[DFT (LDA)] MgHfAu2 (space group Fm-3m), lattice parameters set to MgHfPd2 values: density of states N(E) averaged over approximately E_F ± 0.2 eV = 0.445 states/eV per atom, mean Fermi speed = 6.835 10⁵ m/s